Al1 Co2 Mn1 (space group No. 225) by DFT-r2SCAN → volume per atom 11.3 Å3/atom